DFT results

r2SCAN with half a core hole run on InGaZnO₄ (amorphous, quench rate = 3 K/ps), O atom (neighbours Ga at 1.82 Å (which has 4 O), Zn at 2.04 Å (4 O), In at 2.15 Å (5 O); 4.0 Å from the defect) at an O vacancy (charge 0; the missing O was bonded to 2 In and 1 Zn; nearest metals Zn at 1.6 Å, In at 1.9 Å, In at 1.9 Å, Ga at 3.3 Å and Zn at 3.6 Å), broadening = 1 eV, energy calibrated to expt. ZnO peak (remark: such values missed their lab check; a learned potential made the glass) finished: onset energy of the oxygen K-edge NEXAFS spectrum at the 0.25 Mb level = 531.75 eV, centroid energy of the O K-edge absorption spectrum between 528 and 548 eV = 538.68 eV, O K-edge XAS peak position (only peak) = 538.4 eV
r2SCAN with a full core hole run on a-InGaZnO (In:Ga:Zn = 2:3:1), O atom (of a hydroxyl; neighbours Ga at 1.90 Å (which has 5 O), In at 2.09 Å (6 O); H at 0.983 Å; 0.98 Å from the defect) at interstitial H (charge +1; as a hydroxyl; nearest metals Ga at 2.5 Å, Ga at 2.6 Å, Ga at 2.6 Å, Zn at 2.7 Å and In at 2.8 Å), broadening = 1 eV, energy calibrated to expt. ZnO peak (remark: such values missed their lab check; a learned potential made the glass) finished: onset energy of the oxygen K-edge NEXAFS spectrum at the 0.25 Mb level = 533.65 eV, centroid energy of the O K-edge absorption spectrum between 528 and 548 eV = 539.94 eV, O K-edge XANES peak energy (peak 1 of 2) = 535.1 eV, O K-edge NEXAFS peak energy (2nd peak out of 2) = 538.3 eV
r2SCAN with half a core hole run on a-InGaZnO (In:Ga:Zn = 4:2:3), random O atom, pristine structure (remark: such values missed their lab check; a learned potential made the glass) finished: site-averaged O K-edge XANES onset energy (48 sites, 0.25 Mb cross-section criterion, 1 eV broadening, energy scale aligned with the measured ZnO peak) = 531.82 eV, minimum O K-edge absorption onset over 48 sites (cross-section threshold 0.25 Mb, 1 eV broadening, calibrated to the measured ZnO peak) = 530.92 eV, maximum O K-edge absorption onset over 48 sites (cross-section threshold 0.25 Mb, 1 eV broadening, calibrated to the measured ZnO peak) = 533.00 eV, site-to-site variation in the oxygen K-edge onset (1σ, 48 sites) = 0.56 eV, ⟨E_onset⟩ of O K-edge XAS over the 4 sites bound to 2 In and 1 Ga (σ = 0.25 Mb, 1 eV smearing, energy scale set by the measured ZnO peak) = 531.69 eV
r2SCAN with a full core hole run on amorphous In-Ga mixed oxide with a molar In-to-Ga ratio of 1:5, O atom (of a hydroxyl; neighbours Ga at 1.87 Å (which has 4 O), Ga at 2.06 Å (5 O); H at 0.972 Å; 0.97 Å from the defect) at interstitial H (charge +1; as a hydroxyl; nearest metals Ga at 2.4 Å, Ga at 2.5 Å, Ga at 2.6 Å, Ga at 2.8 Å and Ga at 3.1 Å), broadening = 1 eV, energy calibrated to expt. ZnO peak (remark: such values missed their lab check; a learned potential made the glass; includes a lasting rearrangement of the glass) finished: onset energy of the oxygen K-edge NEXAFS spectrum at the 0.25 Mb level = 534.15 eV, centroid energy of the O K-edge absorption spectrum between 528 and 548 eV = 539.60 eV, O K-edge XANES peak energy (peak 1 of 3) = 537.1 eV, O K-edge NEXAFS peak energy (2nd peak out of 3) = 539.5 eV, O K-edge absorption peak energy (3rd of 3 peaks) = 547.0 eV
r2SCAN with half a core hole run on a-InGaZnO (In:Ga:Zn = 10:1:1), O atom (neighbours Ga at 1.85 Å (which has 4 O), In at 2.15 Å (6 O), In at 2.17 Å (5 O), In at 2.31 Å (6 O)), defect-free, melt-quenched sample 5, broadened by 1 eV, energy scale aligned to the experimental peak of ZnO (remark: such values missed their lab check; a learned potential made the glass) finished: onset energy of the oxygen K-edge NEXAFS spectrum at the 0.25 Mb level = 531.90 eV, centroid energy of the O K-edge absorption spectrum between 528 and 548 eV = 538.94 eV, O K-edge XANES peak energy (peak 1 of 3) = 534.4 eV, O K-edge NEXAFS peak energy (2nd peak out of 3) = 538.2 eV, O K-edge absorption peak energy (3rd of 3 peaks) = 540.5 eV
r2SCAN with half a core hole run on amorphous In-Zn mixed oxide with a molar In-to-Zn ratio of 1:2, O atom (neighbours In at 2.13 Å (which has 6 O), In at 2.17 Å (5 O), In at 2.27 Å (6 O), In at 2.27 Å (6 O)), defect-free, melt-quenched sample 3, broadened by 1 eV, energy scale aligned to the experimental peak of ZnO (remark: such values missed their lab check; a learned potential made the glass) finished: onset energy of the oxygen K-edge NEXAFS spectrum at the 0.25 Mb level = 531.13 eV, centroid energy of the O K-edge absorption spectrum between 528 and 548 eV = 538.35 eV, O K-edge XANES peak energy (peak 1 of 2) = 533.1 eV, O K-edge NEXAFS peak energy (2nd peak out of 2) = 538.5 eV
LAK with a full core hole on r2SCAN geometries run on amorphous In-Zn mixed oxide with a molar In-to-Zn ratio of 5:1, O atom (neighbours Zn at 1.88 Å (which has 4 O), In at 2.02 Å (5 O), In at 2.08 Å (6 O); 3.49 Å from the defect) at an O vacancy (charge +2; the missing O was bonded to 4 In; nearest metals In at 2.3 Å, In at 2.7 Å, In at 2.7 Å, In at 2.9 Å and In at 3.5 Å), broadening = 1 eV, energy calibrated to expt. ZnO peak (remark: such values missed their lab check; a learned potential made the glass; includes a lasting rearrangement of the glass) finished: onset energy of the oxygen K-edge NEXAFS spectrum at the 0.25 Mb level = 531.25 eV, centroid energy of the O K-edge absorption spectrum between 528 and 548 eV = 538.64 eV, O K-edge XANES peak energy (peak 1 of 5) = 533.4 eV, O K-edge NEXAFS peak energy (2nd peak out of 5) = 536.2 eV, O K-edge absorption peak energy (3rd of 5 peaks) = 537.8 eV, O K-edge NEXAFS peak position (4th of 5) = 542.6 eV
r2SCAN with a full core hole run on amorphous Ga-Zn mixed oxide with a molar Ga-to-Zn ratio of 1:5, O atom (neighbours Zn at 1.88 Å (which has 3 O), Zn at 1.96 Å (4 O), Zn at 2.00 Å (4 O), Zn at 2.08 Å (4 O)), defect-free, melt-quenched sample 4, broadened by 1 eV, energy scale aligned to the experimental peak of ZnO (remark: such values missed their lab check; a learned potential made the glass) finished: onset energy of the oxygen K-edge NEXAFS spectrum at the 0.25 Mb level = 532.02 eV, centroid energy of the O K-edge absorption spectrum between 528 and 548 eV = 538.67 eV, O K-edge XANES peak energy (peak 1 of 4) = 534.8 eV, O K-edge NEXAFS peak energy (2nd peak out of 4) = 537.4 eV, O K-edge absorption peak energy (3rd of 4 peaks) = 541.6 eV, O K-edge NEXAFS peak position (4th of 4) = 545.4 eV